Crystal; Space group; Case; Method; Result
Mg3Ag4Al; R-3m; Zn substituting for Al, 1 in 4; r2SCAN; "lattice constant a 4.611 Å; lattice constant c 22.65 Å; mean distance from the doped site to its 8 nearest neighbours 2.800 Å; change in volume per atom -0.119 %"
KScSeTe; R3m, #160; -; AM05; calculated band gap 0.9 eV